DFT results

We ran r2SCAN+rVV10 on melt-quenched amorphous (In2O3)0.387(Al2O3)0.294(SnO2)0.185(ZnO)0.134 (remark: a learned potential made the glass) and found that its electronic dielectric constant ε_el is 3.80 and its zero-frequency dielectric constant is 13.9.
We ran r2SCAN+rVV10 on melt-quenched amorphous (SnO2)0.64(ZrO2)0.3(ZnO)0.06 (remark: a learned potential made the glass) and found that its electronic dielectric constant ε_el is 4.32 and its zero-frequency dielectric constant is 15.5.
When melt-quenched amorphous (Bi2O3)0.282(GeO2)0.064(TeO2)0.654 is calculated with r2SCAN+rVV10 (remark: a learned potential made the glass), the electronic dielectric constant ε_el is 4.77 and the zero-frequency dielectric constant is 25.3.
When amorphous Hf89La11 oxynitride with 5% N is calculated with r2SCAN+rVV10 (remark: a learned potential made the glass), the electronic dielectric constant ε_el is 4.52 and the zero-frequency dielectric constant is 21.3.
When melt-quenched amorphous HfO1.11N0.6 is calculated with r2SCAN+rVV10 (remark: a learned potential made the glass), the electronic dielectric constant ε_el is 5.53 and the zero-frequency dielectric constant is 25.2.
We ran r2SCAN+rVV10 on melt-quenched amorphous Al0.73Hf0.27O0.7N0.62 (remark: a learned potential made the glass) and found that its electronic dielectric constant ε_el is 4.23 and its zero-frequency dielectric constant is 14.6.
We ran r2SCAN+rVV10 on amorphous B62Ca21Si17 oxynitride with 32% N (remark: a learned potential made the glass) and found that its electronic dielectric constant ε_el is 2.86 and its zero-frequency dielectric constant is 6.89.
When melt-quenched amorphous (ZnO)0.449(SnO2)0.289(GeO2)0.193(Al2O3)0.07 is calculated with r2SCAN+rVV10 (remark: a learned potential made the glass), the electronic dielectric constant ε_el is 3.79 and the zero-frequency dielectric constant is 13.1.
We ran r2SCAN+rVV10 on amorphous Hf77Si15Zr8 oxynitride with 42% N (remark: a learned potential made the glass) and found that its electronic dielectric constant ε_el is 5.38 and its zero-frequency dielectric constant is 23.0.
When amorphous Zn46Ga32Sn22 oxide is calculated with r2SCAN+rVV10 (remark: a learned potential made the glass), the electronic dielectric constant ε_el is 4.00 and the zero-frequency dielectric constant is 13.3.
We ran r2SCAN+rVV10 on melt-quenched amorphous As42Se58 (at.%) (remark: a learned potential made the glass) and found that its electronic dielectric constant ε_el is 8.18 and its zero-frequency dielectric constant is 11.2.
We ran r2SCAN+rVV10 on amorphous Nb50Hf25La25 oxide (remark: a learned potential made the glass) and found that its electronic dielectric constant ε_el is 4.42 and its zero-frequency dielectric constant is 22.8.
When melt-quenched amorphous Hf0.5Y0.39Si0.11O1.47N0.22 is calculated with r2SCAN+rVV10 (remark: a learned potential made the glass), the electronic dielectric constant ε_el is 4.26 and the zero-frequency dielectric constant is 18.8.
We ran r2SCAN+rVV10 on melt-quenched amorphous (Ta2O5)0.439(GeO2)0.561 (remark: a learned potential made the glass) and found that its electronic dielectric constant ε_el is 3.64 and its zero-frequency dielectric constant is 13.1.
When melt-quenched amorphous As19Sb50S31 (at.%) is calculated with r2SCAN+rVV10 (remark: a learned potential made the glass), the electronic dielectric constant ε_el is 17.5 and the zero-frequency dielectric constant is 32.5.
We ran r2SCAN+rVV10 on melt-quenched amorphous Ge20Sb27Se53 (at.%) (remark: a learned potential made the glass) and found that its electronic dielectric constant ε_el is 11.2 and its zero-frequency dielectric constant is 23.6.
When melt-quenched amorphous O60Li20Nb20 is calculated with r2SCAN+rVV10 (remark: a learned potential made the glass), the electronic dielectric constant ε_el is 3.78 and the zero-frequency dielectric constant is 16.5.
When melt-quenched amorphous Si0.77B0.23O0.31N1.05 is calculated with r2SCAN+rVV10 (remark: a learned potential made the glass), the electronic dielectric constant ε_el is 3.59 and the zero-frequency dielectric constant is 7.17.
We ran r2SCAN+rVV10 on amorphous In46Ga37Sn17 oxide (remark: a learned potential made the glass) and found that its electronic dielectric constant ε_el is 4.16 and its zero-frequency dielectric constant is 15.3.
We ran r2SCAN+rVV10 on melt-quenched amorphous Si0.77Mg0.23O1.04N0.49 (remark: a learned potential made the glass) and found that its electronic dielectric constant ε_el is 2.90 and its zero-frequency dielectric constant is 6.91.
We ran r2SCAN+rVV10 on amorphous Si65Ge35 oxide (remark: a learned potential made the glass) and found that its electronic dielectric constant ε_el is 2.31 and its zero-frequency dielectric constant is 4.41.
We ran r2SCAN+rVV10 on amorphous Al84La8Si8 oxide (remark: a learned potential made the glass) and found that its electronic dielectric constant ε_el is 2.89 and its zero-frequency dielectric constant is 9.56.
When amorphous Zr75Ba25 oxide is calculated with r2SCAN+rVV10 (remark: a learned potential made the glass), the electronic dielectric constant ε_el is 4.19 and the zero-frequency dielectric constant is 21.9.
When melt-quenched amorphous (SiO2)0.5(TeO2)0.5 is calculated with r2SCAN+rVV10 (remark: a learned potential made the glass), the electronic dielectric constant ε_el is 3.33 and the zero-frequency dielectric constant is 11.8.
When melt-quenched amorphous Si56H44 (1.948 g/cm3) is calculated with r2SCAN+rVV10 (remark: a learned potential made the glass), the electronic dielectric constant ε_el is 9.31 and the zero-frequency dielectric constant is 11.6.
We ran r2SCAN+rVV10 on amorphous Pb45Nb27Zr20Bi8 oxide (remark: a learned potential made the glass; the cells have voids) and found that its electronic dielectric constant ε_el is 4.65 and its zero-frequency dielectric constant is 24.1.
We ran r2SCAN+rVV10 on melt-quenched amorphous (Al2O3)0.585(B2O3)0.302(MgO)0.113 (remark: a learned potential made the glass) and found that its electronic dielectric constant ε_el is 2.62 and its zero-frequency dielectric constant is 7.47.
We ran r2SCAN+rVV10 on melt-quenched amorphous (Al2O3)0.439(MgO)0.245(GeO2)0.201(SiO2)0.115 (remark: a learned potential made the glass) and found that its electronic dielectric constant ε_el is 2.80 and its zero-frequency dielectric constant is 8.25.
When melt-quenched amorphous (Al2O3)0.59(La2O3)0.41 is calculated with r2SCAN+rVV10 (remark: a learned potential made the glass), the electronic dielectric constant ε_el is 3.40 and the zero-frequency dielectric constant is 14.6.
We ran r2SCAN+rVV10 on melt-quenched amorphous (SiO2)0.683(La2O3)0.22(TiO2)0.098 (remark: a learned potential made the glass) and found that its electronic dielectric constant ε_el is 3.10 and its zero-frequency dielectric constant is 12.2.
We ran r2SCAN+rVV10 on melt-quenched amorphous Sb36Te42Se22 (at.%) (remark: a learned potential made the glass) and found that its electronic dielectric constant ε_el is 16.3 and its zero-frequency dielectric constant is 45.2.
When melt-quenched amorphous Hf0.61Ba0.39O0.74N0.58 is calculated with r2SCAN+rVV10 (remark: a learned potential made the glass), the electronic dielectric constant ε_el is 4.77 and the zero-frequency dielectric constant is 17.4.